Computed values

Within OFR2, a neutral Mn self-interstitial in Mn4CrO8 [C2/m] (26-atom cell, from the pure elements) (remark: not the ground state; doubtful: it includes the strain energy of another functional's geometry) is found to have an energy of formation of -1.5 eV.
Neutral In on the Sn site (5-fold site) in La2Rh4InSn3 [P-4m2] (30-atom cell, from the pure elements) was studied in DFT (PBEsol), where its energy of formation equals 0.8 eV.
Neutral P on the Se site (site 1 of 2) in Y8PSe4S3 [R-3m] (32-atom cell, from the pure elements) was studied in DFT (r2SCAN), where its energy of formation equals 0.2 eV.
A neutral Cu-site vacancy (next to 8 Cu and 2 Zn) in YCu11Zn [P-1] (26-atom cell, from the pure elements) was studied in hybrid DFT (HSE06) (remark: doubtful: it includes the strain energy of another functional's geometry), where its energy of formation equals 0.8 eV.
Within DFT (r2SCAN), a neutral La-site vacancy (next to 10 La and 2 Mg) in MgLa7 [Fm-3m] (32-atom cell, Mg-rich) is found to have an energy of formation of 1.6 eV.
A neutral N-site vacancy (next to 1 In and 5 Sc) in Sc6InN7 [R-3] (28-atom cell, from the pure elements) was studied in BLYP (remark: doubtful: it includes the strain energy of another functional's geometry), where its energy of formation equals 2.7 eV.
A neutral Sc-site vacancy (site 1 of 5) in MgSc14Hf [P4/mmm] (32-atom cell, from the pure elements) was studied in r2SCAN+SOC (remark: doubtful: it includes the strain energy of another functional's geometry), where its energy of formation equals 1.9 eV.
Within PET-OMat-S (machine-learned potential), a neutral Sb-on-In antisite (next to 4 Sb) in In3Al4As4Sb3 [P1] (42-atom cell, from the pure elements) is found to have an energy of formation of 1.1 eV.
A neutral Ba-site vacancy in Ba4P2S [I41/amd] (28-atom cell, from the pure elements) was studied in hybrid DFT (HSE06) (remark: doubtful: it includes the strain energy of another functional's geometry), where its energy of formation equals 4.8 eV.
Within DFT (r2SCAN), a neutral Ni-site vacancy (site 5 of 5) in MnNi14As [P4/mmm] (32-atom cell, from the pure elements) is found to have an energy of formation of 1.2 eV.
Within DFT (LDA), a neutral Sn-site vacancy (site 3 of 4) in ZrSn4S2Se8 [P3m1] (45-atom cell, from the pure elements) (remark: doubtful: it includes the strain energy of another functional's geometry) is found to have an energy of formation of 4.5 eV.
The neutral N interstitial in Ag3Ga2Al6 [R-3m] (44-atom cell, from the pure elements) was studied in MACE-MPA-0 (machine-learned potential), where its energy of formation equals -1.4 eV.